crystal	space group	case	method	remark	result
H2 adsorbed on Ru(10-15) precovered with 3.0 tmm per nm²	-	1.35 nm² cell, tmm: trimethylenemethane	RPBE//rev-vdW-DF2	the same calculation in rev-vdW-DF2 missed its lab check on clean surfaces; the search may have missed a lower arrangement of the layer	surface binding energy of the adsorbate, Eb (negative if bound) 0.00 eV
wurtzite GaN with 16.7% Zn and 16.7% Si on the cation sublattice	-	ε = +2% (biaxial), (0001) film, Ga32Zn8Si8N48 SQS supercell, collective wurtzite-to-wurtzite inversion via the layered-hexagonal geometry	r2SCAN+rVV10	this method missed its lab check; real films switch at far lower fields	ideal coercive field from the steepest point of the switching energy profile, forward 39.6 MV/cm; Ec,int from the path's maximum slope, backward direction 40.0 MV/cm
orthorhombic (Pca2_1) Hf0.5Zr0.5O2(001) ferroelectric capacitor with Ti-terminated TiN(111) electrodes at zero bias	-	N = 8 cation planes, ordered alloy, strained rock-salt TiN fitted to the film, atomically sharp single-domain model, polarization referenced to cubic fluorite, Pt replacing the electrode metal in the plane touching the top interface, polarization directed away from the top interface	RPBE on r2SCAN+rVV10 geometries	the same calculation in HSE06 missed its lab check; an electrode reconstructed; the film became distorted at an interface	electron barrier height for polarization directed away from the interface 2.36 eV; n-type Schottky barrier with polarisation pointing towards the interface 0.48 eV; hole SBH at the interface on the tail side of the polarization vector 1.76 eV; Schottky barrier for holes ΦBp (P toward the contact) 3.65 eV
thermal ALD of TiSi on Si-terminated TiSi(210) (axes b < c < a) from Ti(CH3)2Cp2, then SiH4, then H2	-	doses: 10 Pa for 2 s then 100 Pa for 10 s then 100 Pa for 10 s, with 5 s purges	a mean-field microkinetic model on optB88-vdW//rev-vdW-DF2 (worse than guessing on published processes)	this model missed its lab check; growth from the precursor alone may be false; the model has no sink for the precursor's carbon, so any that stays limits growth; no growth of TiSi, with solid SiC favoured; that may be false, as this functional puts deposition too far uphill	net Si gain per ALD cycle at a substrate temperature of 100 °C 0.00 atoms/nm²; net Ti gain per ALD cycle at a substrate temperature of 100 °C 0.00 atoms/nm²; net Si gain per ALD cycle at a substrate temperature of 200 °C 0.00 atoms/nm²; net Ti gain per ALD cycle at a substrate temperature of 200 °C 0.00 atoms/nm²; net Si gain per ALD cycle at a substrate temperature of 300 °C 0.021 atoms/nm²; net Ti gain per ALD cycle at a substrate temperature of 300 °C 0.010 atoms/nm²
wurtzite GaN	P63mc	Mn on Ga's site next to interstitial N, charge -1, Cs symmetry, local vibrational mode: the 2nd highest of 3	r2SCAN	may lie within the host's longitudinal optical band	harmonic wavenumber shift Δν for ¹⁵N-for-¹⁴N substitution at the defect's nitrogen atom -9.5 1/cm; ¹⁴N → ¹⁵N isotope shift of the harmonic frequency for an N atom 1.43 Å from the defect N atom -9.6 1/cm
Ni2Si	Pnma	randomly placed Si vacancies, 12.0 per 100 lattice sites, or 36% of the Si sites, begun with parallel moments, atoms at rest, averaged over directions, two spin channels in parallel	r2SCAN + Kubo-Greenwood on PBEsol geometries	spin mixing could raise it; the lattice partly rebuilt itself on relaxing; not fully relaxed; this functional tends to overestimate metals' moments	residual (zero-temperature) resistivity 106 uOhm cm; concentration-normalised residual resistivity of the defects 8.8 μΩ cm per % of sites
monoclinic gallium sesquioxide	-	defect pair of C at the O position and Si at the Ga position, charge 0, spin 1/2, on the Ga site with 4 O at a mean 1.84 Å and the O site with 3 Ga at a mean 1.87 Å, about C1 symmetry, nucleus: Si with 3 O at 1.67 to 1.68 Å and 1 C at 1.77 Å, part of the defect, 1.77 Å from the atom with the most spin	DD-PBE0 on HSE06 geometries	-	net unpaired spin inside the atomic Voronoi polyhedron 0.029 electrons
α-quartz SiO2	P3221	C on Si's site next to interstitial H, net spin 1 μB at charge 0 and 0 μB at charge -1, in a metastable form at charge -1	HISS	it has rearranged away from the named sites; one charge is never the lowest (negative U); such barriers missed their lab check, and real ones can be far lower	Eb,n (classical, CC diagram, q = 0 before capture) 0.01 eV; Marcus barrier for electron capture in charge state 0 0.00 eV
hydroxylated monoclinic ZrO2(-111) surface (4.5 bridging OH/nm²)	-	surface Zr atom (bonded to 6 O, and to Cl of the adsorbate; 1.6 Å below the adsorbate-free surface's top heavy atom) beside the adsorbed product of the step O-H* + TaCl5 → O-TaCl4* + HCl, surface concentration Γ = 0.75 nm⁻²	HSE06 ΔSCF on r2SCAN+rVV10 geometries	its lab check passed, but had no case like this; its calibration, in a metal, may not carry over; the product may have lower forms; less sure for a transition metal in a compound	Zr 3d5/2 core ionization energy (relative to the vacuum level of the surface with no adsorbate, calibrated using one experimental peak) 185.92 eV
monoclinic hafnium(IV) oxide	-	defect pair of Si at the Hf position and Ta at the Hf position, charge +1, atom: Ta with 7 O at 1.96 to 2.24 Å, part of the defect	r2SCAN ΔSCF	such values missed their lab check, which had only other elements; the frozen core may make Ta's shifts 10 to 20% too large	ΔEB(Ta 4f) relative to Ta_Hf (q = +1) -0.37 eV; initial-state contribution to the Ta 4f core-level shift relative to substitutional Ta on the Hf site in charge state +1 -0.39 eV; final-state component of the Ta 4f CLS (vs. Ta_Hf with q = +1) 0.02 eV
hydroxylated α-Al2O3(0001) with a bridging OH density of 15.3 nm⁻²	-	band of the O-H stretch of weakly hydrogen-bonded OH bonded to two Al (2 modes per cell) at the reacting site before the step O-H* + O-HfCl3* → (O)2HfCl2* + HCl (earlier: HfCl4 binds at O-H and loses Cl as HCl), supercell cross-section 1.4 nm²	r2SCAN+rVV10	such values missed their lab check in r2SCAN+rVV10; rough for a hydrogen-bonded group	ν_anh (Morse estimate) 3529 1/cm
amorphous In-Ga-Zn oxide (In:Ga:Zn = 1:4:1)	-	In atom (bonded to 6 O; 3.93 Å from the defect) at an O vacancy holding one H (charge -1; as H on metal; the missing O was bonded to 2 Ga; nearest metals Ga at 1.9 Å, Ga at 2.3 Å, Zn at 2.6 Å, Ga at 2.9 Å and Zn at 3.0 Å)	LAK on r2SCAN geometries	such values missed their lab check, which had only other elements; a learned potential made the glass; metals trap two of the electrons, and in HSE06 such forms are almost never as stable as charge +1	¹¹⁵In C_Q 96 MHz
Ni(acac)2 adsorbed on Al-terminated Ni2Al3(10-11)	-	acac: acetylacetonate	rev-vdW-DF2	-	longest intra-adsorbate Ni-O bond length 2.10 angstrom
the reaction H2* → 2 H* on Al/Ni-terminated NiAl(110) precovered with 4.3 N(CH3)2 per nm²	-	0.94 nm² cell	RPBE//rev-vdW-DF2	the barrier may be far too high, as the path may not begin at the reactant's lowest pose	Ea from the adsorbed reactant 0.59 eV; ETS − E(separately adsorbed products) 1.14 eV; ΔETS relative to the clean surface (gas-phase reference for both) 0.22 eV
interstitial H near the interface of Al2O3 on cation-terminated In0.5Ga0.5As(001)	-	0.1 Å into the amorphous Al2O3 from interface 1, the upper cation-terminated (001) face of In0.5Ga0.5As against Al2O3, bonded to 1 O at charge +1, bonded to 1 O at charge -1	HSE06	one site in one model; the H stays a proton, with its electrons on the stack's own atoms	net magnetic moment (spin only) in charge state 0 1 Bohr magnetons; nearest-neighbour distance of the H atom (H–O), q = 0 1.004 angstrom; intrinsic atomic orbital (IAO) partial charge of H in charge state 0 0.39 e; Hirshfeld spin population of the most spin-polarized atom, In, charge state 0 0.32 Bohr magnetons
a-In–Ga–Zn–O with cation ratio In:Ga:Zn = 2:1:3	-	In atom (bonded to 5 O at 2.06 to 2.28 Å), no defects, quench #4	HSE06 on r2SCAN geometries	such values missed their lab check, which had only other elements; a learned potential made the glass	¹¹⁵In C_Q -144 MHz
4H-carborundum	P63mc	defect pair of S at the C position and a missing C atom, hk configuration on C sites, total magnetic moment 0 μ_B for q = +2 and 1 μ_B for q = +1	HISS + one-dimensional multiphonon theory with HSE06 coupling	such values missed their lab check badly, and real capture can be far faster	direct multiphonon hole capture cross-section at 300 K, charge state +1 1e-21 cm²
hexagonal lanthanum sesquioxide	-	defect pair of Hf at the La position and a missing La atom, charge -3, spin 1/2, about C1 symmetry, nucleus: La with 7 O at 2.32 to 2.90 Å, 3.75 Å from the atom with the most spin	PBEsol on HSE06 geometries	not fully relaxed; probably depends on the cell's size	net unpaired spin inside the atomic Voronoi polyhedron 0.097 electrons
clean (110) surface of InAs	-	reaction Sb(CH3)3(g) → Sb(CH3)2* + CH3* (dissociative adsorption; Sb(CH3)2 goes to the As atom and CH3 to the In atom) at two bonded surface atoms (bare In and bare As), periodic surface cell, 1.57 nm²	rev-vdW-DF2//r2SCAN+rVV10	r2SCAN+rVV10 missed its lab check on barriers; a higher saddle may lie on the way	activation barrier relative to the adsorbed state 1.84 eV; transition-state energy relative to the separated reactants 1.01 eV; barrier for the reverse reaction 1.87 eV
reaction Ti(CH3CH(CH3)O)4* → Ti(CH3CH(CH3)O)3(CH3C(CH3)O)* + H* on Si-terminated C54-TiSi2(111) precovered with 3.3 N(CH3)2 per nm²	-	cell cross-section 1.82 nm^2	optB88-vdW//rev-vdW-DF2	the same calculation in rev-vdW-DF2 missed its lab check on clean surfaces' barriers	Ea from the adsorbed reactant 1.74 eV; apparent activation energy relative to the gas-phase reactant 0.55 eV
AlH(CH3)F adsorbed on the Al/Ru termination of RuAl(110)	-	-	detailed balance with unit sticking on optB88-vdW//rev-vdW-DF2	the same calculation in rev-vdW-DF2 missed its lab check on binding energies; some starts fell apart, so it may be short-lived	log10 of the desorption rate constant in s⁻¹ at 200 °C -10.9; log10 of the desorption rate constant in s⁻¹ at 300 °C -6.0; log10 of the desorption rate constant in s⁻¹ at 400 °C -2.6
free-standing α-PbO2-type (Pbcn) TiO2(100) slab with 6 cation layers	-	planes indexed using lattice constants 4.5, 5.5, 4.9 Å, after adsorption of 3 H2O on each face of the 27 Å² cell	r2SCAN+rVV10	not checked against measurements; some molecules are loosely bound and turn easily; sensitive to the arrangement of H	absolute value of the vacuum-level discontinuity across the film 0.02 eV; IP − IP_bare (each from the bulk valence band edge and averaged over both faces) -0.84 eV
zinc-blende gallium monoarsenide	-	defect pair of an As-on-Ga antisite and Be at the Ga position, charge 0, spin 1/2, about Cs symmetry, nucleus: Ga with 4 As at 2.45 to 2.46 Å, 14.16 Å from the atom with the most spin	PBEsol on HSE06 geometries	-	net unpaired spin inside the atomic Voronoi polyhedron 0.006 electrons
reaction SiHCl3* → SiCl3* + H* on Ni/Si-terminated NiSi(111) precovered with 1.9 (EtCp) per nm²	-	cell cross-section 1.54 nm^2	harmonic transition-state theory on optB88-vdW//rev-vdW-DF2	the same calculation in rev-vdW-DF2 missed its lab check on clean surfaces' barriers; the saddle is mainly another motion than the bond's breaking; may be too fast, as any rise to the separated fragments isn't counted	log10 of the forward rate constant in s⁻¹ at 200 °C 8.4; log10 of the forward rate constant in s⁻¹ at 300 °C 9.0; log10 of the forward rate constant in s⁻¹ at 400 °C 9.5